{"formula": "beta-HGaO₂", "sg": "#31", "case": "tin incorporated on the gallium sublattice, 1 of 8 replaced", "xc": "LDA", "remark": "doubtful: it includes the strain energy of another functional's geometry", "substitution energy [eV]": 3.00}
{"formula": "lithium tantalum niobium oxide Li₂TaNbO₆", "sg": "#146", "case": "molybdenum incorporated on the tantalum sublattice, 1 of 4 replaced", "xc": "WC", "remark": "doubtful: it includes the strain energy of another functional's geometry", "substitution energy [eV]": 3.95}
{"formula": "wurtzite AlAs", "case": "selenium incorporated on the arsenic sublattice, 1 of 18 replaced", "xc": "LDA", "remark": "doubtful", "substitution energy [eV]": 0.47}
{"formula": "tungsten molybdenum nitride W₂MoN₃", "sg": "#8", "case": "vanadium incorporated on the molybdenum sublattice, 1 of 6 replaced", "xc": "GGA-PBE", "substitution energy [eV]": -2.03}
{"formula": "Pd3Ni3GeSi2", "sg": "P3", "case": "Zn substituting for Si (next to 3 Ni and 6 Pd), 1 in 6", "xc": "AM05", "remark": "doubtful: it includes the strain energy of another functional's geometry", "substitution energy [eV]": 1.41}
{"formula": "hafnium tantalum telluride HfTaTe₄", "sg": "#164", "case": "zirconium incorporated on the hafnium sublattice, 1 of 4 replaced", "xc": "r2SCAN+D3(BJ)", "substitution energy [eV]": -0.22}
{"formula": "intermetallic NiCuAl₄", "sg": "#156", "case": "mercury incorporated on the aluminum sublattice (next to 3 Ni), 1 of 16 replaced", "xc": "PET-OMat-S (machine-learned potential)", "substitution energy [eV]": 1.25}
{"formula": "NiSi2", "sg": "Fm-3m", "case": "Au substituting for Ni, 1 in 8", "xc": "GGA-PBE", "substitution energy [eV]": 2.36}